First-principles data

At the hybrid DFT (HSE06) level, CS2 (P63/mmc) (remark: doubtful: it includes the strain energy of another functional's geometry) shows a relative total energy (Cmce phase taken as zero) of 1669 meV per atom.

According to HSE06+D3(BJ), Br (I4/mmm) (remark: doubtful: it includes the strain energy of another functional's geometry) has a relative total energy (Cmce phase taken as zero) of 295.8 meV per atom.